First-principles data

Fe5Mn2 (space group R-3m, #166), +4.5% uniaxial strain along [0001] | MEAM (force field) | ΔE vs. the undeformed cell: 13.46 meV per atom | uniaxial stress (+ tensile, − compressive): 7.906 GPa
GeSSe, sheet, +2% biaxial strain in its plane | DFT (PBE) | ΔE vs. the undeformed cell: 7.728 meV per atom | average in-plane stress (tensile positive): 1.839 N/m
ordered W0.5Mo0.5O3 (space group Imma, #74), +0.5% biaxial strain in the (100) plane | PET-OMAD-S (machine-learned potential) | ΔE vs. the undeformed cell: 0.853 meV per atom | average in-plane stress (tensile positive): 1.892 GPa
ZrSi2O6 (space group C222), +1% uniaxial strain along [100] | DFT (PBE) | ΔE vs. the undeformed cell: 0.480 meV per atom | uniaxial stress (+ tensile, − compressive): 0.979 GPa
ordered Ge0.9Si0.1 (space group R3m, #160), -2% uniaxial strain along [11-20] | DFT-LDA | ΔE vs. the undeformed cell: 3.858 meV per atom | uniaxial stress (+ tensile, − compressive): -2.844 GPa
ordered Ge0.5Si2.5N4 (space group I-4, #82), +0.75% biaxial strain in the (100) plane | GFN1-xTB (tight binding) | ΔE vs. the undeformed cell: 1.045 meV per atom | average in-plane stress (tensile positive): 2.086 GPa
BaPbHf2O6 (space group Pmm2), +0.8% uniaxial strain along [001] | MACE-MPA-0+D3(BJ) (machine-learned potential) | ΔE vs. the undeformed cell: 0.659 meV per atom | uniaxial stress (+ tensile, − compressive): 1.774 GPa
Ga2In2PSb3 (space group Amm2, #38), +0.8% biaxial strain in the (001) plane | DFT (PBE) | ΔE vs. the undeformed cell: 0.831 meV per atom | average in-plane stress (tensile positive): 0.517 GPa
B19 PdTi, +3% uniaxial strain along [010] | PET-MAD-S 1.6 (machine-learned potential) | ΔE vs. the undeformed cell: 7.311 meV per atom | uniaxial stress (+ tensile, − compressive): 4.610 GPa
VOF3 (space group P21/c, #14), -0.75% biaxial strain in the (010) plane | PBE+D3(BJ) | ΔE vs. the undeformed cell: 0.500 meV per atom | average in-plane stress (tensile positive): -0.317 GPa
HfSrO3 (space group Imma, #74), -3% biaxial strain in the (001) plane | WC | ΔE vs. the undeformed cell: 24.42 meV per atom | average in-plane stress (tensile positive): -10.07 GPa
zinc-blende InP (space group F-43m, #216), -3% biaxial strain in the (001) plane | SevenNet-0 (machine-learned potential) | ΔE vs. the undeformed cell: 14.97 meV per atom | average in-plane stress (tensile positive): -3.022 GPa
HgBr2 (space group P42/nmc), -3% biaxial strain in the (001) plane | PET-MAD-S 1.6+D3(BJ) (machine-learned potential) | ΔE vs. the undeformed cell: 3.879 meV per atom | average in-plane stress (tensile positive): -0.587 GPa
Ni2CoMn (space group Pmmm, #47), -3% uniaxial strain along [100], other dimensions held | MEAM (force field) | ΔE vs. the undeformed cell: 10.50 meV per atom | uniaxial stress (+ tensile, − compressive): -10.43 GPa
lanarkite-type MoPb2O5, +3% uniaxial strain along [100], other dimensions held | optB88-vdW | ΔE vs. the undeformed cell: 2.835 meV per atom | uniaxial stress (+ tensile, − compressive): 1.749 GPa
CuP2SbSe6 (space group P-31c), +1.6% biaxial strain in the (11-20) plane | PBE+D3(BJ) | ΔE vs. the undeformed cell: 1.699 meV per atom | average in-plane stress (tensile positive): 0.733 GPa
ordered Ga0.5Al0.5P (space group R3m, #160), +3.6% biaxial strain in the (0001) plane | GFN1-xTB (tight binding) | ΔE vs. the undeformed cell: 24.91 meV per atom | average in-plane stress (tensile positive): 4.743 GPa
zinc-blende InN, -2% uniaxial strain along [111] | GFN1-xTB (tight binding) | ΔE vs. the undeformed cell: 2.014 meV per atom | uniaxial stress (+ tensile, − compressive): -1.864 GPa
Sn2SSe, sheet, +2.4% uniaxial strain along a shortest lattice vector, other dimensions held | PET-OMAD-S (machine-learned potential) | ΔE vs. the undeformed cell: 3.477 meV per atom | in-plane uniaxial stress (+ tensile, − compressive): 1.055 N/m
TiO2 (space group P3121, #152), +1.5% uniaxial strain along [0001] | DFT-LDA (remark: doubtful: it includes the strain energy of another functional's geometry) | ΔE vs. the undeformed cell: 1.990 meV per atom
marcasite-type RuP2 (space group Pnnm, #58), -1.5% biaxial strain in the (100) plane | DFT (PBEsol) | ΔE vs. the undeformed cell: 8.261 meV per atom | average in-plane stress (tensile positive): -6.175 GPa
Al2GaP2As (space group Cm, #8), +3% biaxial strain in the (001) plane, other dimensions held | SevenNet-0 (machine-learned potential) | ΔE vs. the undeformed cell: 20.65 meV per atom | average in-plane stress (tensile positive): 4.780 GPa
In3GaTe2Se2 (space group Cm), -1% uniaxial strain along [100] | PBE+D3(BJ) | ΔE vs. the undeformed cell: 0.353 meV per atom | uniaxial stress (+ tensile, − compressive): -0.244 GPa
ordered Zr0.75Ti0.25O2 (space group Amm2, #38), -1.5% uniaxial strain along [100] | rigid-ion Morse (force field) (remark: doubtful) | ΔE vs. the undeformed cell: 2.024 meV per atom | uniaxial stress (+ tensile, − compressive): -4.034 GPa